When TlAlPAs [R3m] is calculated with PBEsol+D3(BJ), the electron effective mass is 0.04 m_e.
We ran Stillinger-Weber (force field) on Cd2SSe [P3m1] and found that its volume is 26.2 Å³/atom.
When MgCd2ZnO4 [Pm] is calculated with PBE+D4, the hole mass (harmonic mean over directions) is 0.385 m_e.
We ran PET-MAD-S 1.6 (machine-learned potential) on In2Al5As7 [I-4m2, No. 119] (-3% (110) biaxial strain) and found that its energy relative to the unstrained cell is 14.10 meV/atom and its mean in-plane stress, positive in tension is -3.163 GPa.